First-principles data

ZrVI₆ (P3̄1m, #162), substitutional bromine on the iodine site (Br_I), 1 in 18 / HSE06+D3(BJ) (remark: not the ground state) / calculated maximum bandgap in the neighbourhood of the Fermi energy 1.628 eV / calculated HOMO-LUMO gap 1.628 eV / M_tot per cell 9 Bohr magnetons / max. atomic spin moment m_s 2.587 Bohr magnetons
Mg2Si (Fm-3m), S substituting for Si, 1 in 16 / DD-r2SCANH / calculated maximum bandgap in the neighbourhood of the Fermi energy 0.351 eV / M_tot per cell 0.000 Bohr magnetons / max. atomic spin moment m_s 0.000 Bohr magnetons [experiment: undoped Mg2Si (antifluorite, Fm-3m): band gap 0.78 eV (indirect, extrapolated to 0 K, electrical measurements)]